DFT results

r²SCAN gives RbOH (space group Cmcm, #63) a theoretical lowest direct bandgap of 3.871 eV.